{"formula": "RbFeO2", "sg": "Pna21", "case": "element: Fe", "xc": "r2SCAN, contact part", "Fe contact hyperfine field Bc [T]": 31.5}